Simulation summary

| crystal | symmetry | system | functional | remark | result | experiment |
|---|---|---|---|---|---|---|
| TiPdGe | P-62m | +2.4% uniaxial strain along [0001], other dimensions held | HSE06 | - | density of states within about 0.2 eV of the Fermi energy 0.274 states/eV per atom; total energy per atom referenced to zero strain 5.907 meV atom⁻¹; axial stress under uniaxial loading (tensile positive) 4.917 GPa | - |
| ZrPt6Ag | P4/mmm | - | MS-PBEl | - | density of states within about 0.2 eV of the Fermi energy 0.828 states/eV per atom | - |
| Ti2NbMn3 | P4/mmm | - | PBEsol | - | density of states within about 0.2 eV of the Fermi energy 0.878 states/eV per atom | - |
| InTi3Bi5 | P6/mmm | - | HSE06 | doubtful | density of states within about 0.2 eV of the Fermi energy 0.311 states/eV per atom | - |
| TiAgCoCu | Pmmm | on the lattice of TiRhCoCu | LDA | - | density of states within about 0.2 eV of the Fermi energy 1.073 states/eV per atom; ⟨v_F⟩ 2.024 10⁵ m/s; largest single-site spin moment (m_max) 0.000 Bohr magnetons | - |
| Nb6MnTl | Pm-3 | - | r2SCAN | - | density of states within about 0.2 eV of the Fermi energy 0.653 states/eV per atom; VRH shear modulus G 73.38 GPa; Young's modulus (Voigt–Reuss–Hill average) 194.3 GPa; elastic stiffness coefficient c11 347.2 GPa; elastic stiffness coefficient c12 102.6 GPa; elastic stiffness coefficient c44 51.45 GPa | - |
| Ca2Au2Cu3 | C2/m | +1.2% uniaxial strain along [001] | PBEsol | - | density of states within about 0.2 eV of the Fermi energy 0.317 states/eV per atom; total energy per atom referenced to zero strain 0.503 meV atom⁻¹; axial stress under uniaxial loading (tensile positive) 0.777 GPa | - |
| Fe7InN2 | Fm-3m | -0.75% biaxial strain in the (001) plane | PBEsol | doubtful | density of states within about 0.2 eV of the Fermi energy 1.189 states/eV per atom; total energy per atom referenced to zero strain 0.657 meV atom⁻¹; mean in-plane stress σ_∥ (positive = tensile) -1.653 GPa | - |
| LaSb | P4/mmm | - | r2SCAN | doubtful | density of states within about 0.2 eV of the Fermi energy 0.397 states/eV per atom; ⟨v_F⟩ 3.826 10⁵ m/s | - |
| CsCl-type MnPd | - | -2% biaxial strain in the (111) plane | PBEsol | not the ground state | density of states within about 0.2 eV of the Fermi energy 0.600 states/eV per atom; spin polarisation in the vicinity of the Fermi level -56.75 %; largest single-site spin moment (m_max) 3.897 Bohr magnetons; total energy per atom referenced to zero strain 11.80 meV atom⁻¹; mean in-plane stress σ_∥ (positive = tensile) -6.637 GPa | unstrained MnPd (P4/mmm): ordered moment 4.4 μB (for Mn, neutron diffraction) |
| La2Cu2AlInGa4 | Pmm2 | +1.5% biaxial strain in the (100) plane | PBEsol | - | density of states within about 0.2 eV of the Fermi energy 0.282 states/eV per atom; total energy per atom referenced to zero strain 4.556 meV atom⁻¹; mean in-plane stress σ_∥ (positive = tensile) 2.471 GPa | - |
| CaCuZn2Se4 | I-42m | +1.2% uniaxial strain along [110] | r2SCAN | doubtful: the average over energy may be far from the value at the Fermi level itself, and can even change the other way | density of states within about 0.2 eV of the Fermi energy 0.968 states/eV per atom | - |
| URhIn | P-62m | +1.5% biaxial strain in the (0001) plane, other dimensions held | PBEsol+SOC | - | density of states within about 0.2 eV of the Fermi energy 1.908 states/eV per atom; largest single-site spin moment (m_max) 1.506 Bohr magnetons; magnitude of the largest atomic orbital magnetic moment 2.087 Bohr magnetons | - |
| TaNb2N3 | Immm | at 3 GPa | PBEsol | - | density of states within about 0.2 eV of the Fermi energy 0.438 states/eV per atom | - |
| Ge6Si3C | R3m | +1.2% biaxial strain in the (0001) plane | r2SCAN | - | density of states within about 0.2 eV of the Fermi energy 0.056 states/eV per atom; total energy per atom referenced to zero strain 3.473 meV atom⁻¹; mean in-plane stress σ_∥ (positive = tensile) 2.354 GPa | - |
| InGa3N2As2 | P3m1 | - | r2SCAN | - | density of states within about 0.2 eV of the Fermi energy 0.065 states/eV per atom | - |
| L12 FePd3 | Pm-3m | -2.4% uniaxial strain along [110], other dimensions held | LDA | - | density of states within about 0.2 eV of the Fermi energy 1.042 states/eV per atom; ⟨v_F⟩ 2.568 10⁵ m/s; spin polarisation in the vicinity of the Fermi level -54.54 %; largest single-site spin moment (m_max) 3.185 Bohr magnetons; total energy per atom referenced to zero strain 9.776 meV atom⁻¹; axial stress under uniaxial loading (tensile positive) -9.893 GPa | unstrained FePd3 (Cu3Au type, Pm-3m): ordered moment 2.86 μB (for Fe) |
| hexagonal Ti3Sn | - | - | vdW-DF-cx | - | density of states within about 0.2 eV of the Fermi energy 1.100 states/eV per atom | - |
| PdCu | R-3m | at 3 GPa | rSCAN | - | density of states within about 0.2 eV of the Fermi energy 0.437 states/eV per atom; ⟨v_F⟩ 6.662 10⁵ m/s | - |
| PtPdNiGa | Pmmm | - | HSE12s | - | density of states within about 0.2 eV of the Fermi energy 0.203 states/eV per atom; spin polarisation in the vicinity of the Fermi level -13.01 %; largest single-site spin moment (m_max) 0.967 Bohr magnetons | - |
| BaRhCoSnSi | Imm2 | on the lattice of SrRhCoSnSi | vdW-DF2 | - | density of states within about 0.2 eV of the Fermi energy 0.479 states/eV per atom | - |
| Zr2PdSi2 | Immm | +2% uniaxial strain along [010] | MS1 | - | density of states within about 0.2 eV of the Fermi energy 0.560 states/eV per atom; total energy per atom referenced to zero strain 4.255 meV atom⁻¹; axial stress under uniaxial loading (tensile positive) 4.036 GPa | - |
| LuPt5 | P6/mmm | - | r2SCAN | - | density of states within about 0.2 eV of the Fermi energy 0.720 states/eV per atom | - |
| V5CoSi2 | P-4m2 | - | M06-SX | - | density of states within about 0.2 eV of the Fermi energy 0.374 states/eV per atom | - |
| ordered Si2.5Ge1.5C | R3m | +2.25% shear strain between [11-20] and [1-100] | PBEsol | - | density of states within about 0.2 eV of the Fermi energy 0.159 states/eV per atom; total energy per atom referenced to zero strain 1.228 meV atom⁻¹; shear component of the stress tensor 1.001 GPa | - |
| In5N3As2 | I4/mmm | at 6 GPa | r2SCAN | doubtful: the k-mesh, or the interpolation on it, may be too coarse | density of states within about 0.2 eV of the Fermi energy 0.307 states/eV per atom | - |
| Cu6Se | R-3m | on the lattice of Pd6Se | LDA | - | density of states within about 0.2 eV of the Fermi energy 0.242 states/eV per atom | - |
| CoTiVO4 | Cm | - | WC | - | density of states within about 0.2 eV of the Fermi energy 0.607 states/eV per atom; spin polarisation in the vicinity of the Fermi level -69.88 %; largest single-site spin moment (m_max) 2.211 Bohr magnetons | - |
| BaIn6Si2 | P4/mmm | on the lattice of BaIn6Al2 | HSE06 | - | density of states within about 0.2 eV of the Fermi energy 0.461 states/eV per atom | - |
| Hf3Ga2 | P4/mbm | +1% biaxial strain in the (001) plane | PBEsol | - | density of states within about 0.2 eV of the Fermi energy 1.022 states/eV per atom; total energy per atom referenced to zero strain 1.335 meV atom⁻¹; mean in-plane stress σ_∥ (positive = tensile) 0.876 GPa | - |
| YNi2Ga | P6_3/mmc | -4.5% biaxial strain in the (0001) plane | HSE06 | - | density of states within about 0.2 eV of the Fermi energy 0.454 states/eV per atom | - |
| LaAu2SbAs | P4/nmm | on the lattice of LaPd2SbAs | r2SCAN+SOC | doubtful | density of states within about 0.2 eV of the Fermi energy 0.235 states/eV per atom | - |